Calculated properties

[PBE+SOC] ordered In₀.₅Al₀.₅N [R3̄m], (0001) plane strained biaxially by -0.5%: computed E_gap = 2.0 eV [observed: In0.5Al0.5N (alloy, wurtzite, P63mc): optical gap = 2.56 eV (film, sputtered on sapphire, degenerate n-type 10^20-10^21 cm-3, Burstein-Moss shifted)]
[PW91] Ba2SrTi3O9 [Cmmm], at 10 GPa: computed E_gap = 1.8 eV
[GGA-PBE] BaNi₂PAs [P4mm], spin-unpolarized: computed E_gap = 0.0 eV
[RPBE] gamma TiAl: computed E_gap = 0.0 eV [observed: TiAl (phase not stated): band gap = 0 eV (metallic, no gap)]
[DFT-LDA] ordered Ga₁.₅Al₀.₅NAs [Cmm2], (001) plane strained biaxially by -1%: computed E_gap = 0.0 eV
[r²SCAN] SnCu [R3̄m], keeping the AlCu lattice: computed E_gap = 0.0 eV
[HSE] LaYO₃ [P3m1]: computed E_gap = 5.6 eV
[SCAN] CuCdGaO₃ [P3m1], keeping the CuCdInO₃ lattice: computed E_gap = 0.0 eV
[GGA-PBE] tetragonal Nb₄N₃, (110) in-plane biaxial strain of +1.5%, no out-of-plane cell relaxation: computed E_gap = 0.0 eV [observed: unstrained Nb4N3 (tetragonal, I4/mmm): band gap = 0 eV (a metal, no gap)]
[MS2] WMoAl10 [P312]: computed E_gap = 0.0 eV
[DFT-LDA] WSe₃ [P4̄2₁m], (001) in-plane biaxial strain of +1.6%, no out-of-plane cell relaxation (remark: doubtful: the gap is so narrow that the bands may be crossed or inverted): computed E_gap = 0.1 eV
[PBE+D3(BJ)] WMo₂VTe₈ [Pm], (001) plane strained biaxially by -1.2%: computed E_gap = 0.0 eV
[optB88-vdW] Mg₂LiIr₃In₂ [P4̄m2]: computed E_gap = 0.0 eV
[HSE06@PBE] SrBiO₂F, sheet: computed E_gap = 2.1 eV
[revPBE+D3(BJ)] LaOBiS₂, sheet, under an in-plane biaxial strain of -0.8%: computed E_gap = 0.9 eV
[GGA-PBE] NiCuAl₂ [P4/mmm], (100) plane strained biaxially by -1%: computed E_gap = 0.0 eV